an orthorhombic (Pca2_1) Hf₀.₅Zr₀.₅O₂(001) ferroelectric capacitor with Ti-terminated TiN(111) electrodes at zero bias (8 cation planes thick, ordered alloy, rock-salt TiN strained to fit the film, abrupt single-domain model, polarization counted from cubic fluorite, with 1 O added for each outermost cation at its top interface, polarized away from the top interface) was studied in RPBE on r2SCAN+rVV10 geometries (remark: not checked against measurements; the film became distorted at an interface), where its electric field in the film perpendicular to the interfaces (positive in the polarisation direction) equals -6.1 MV/cm.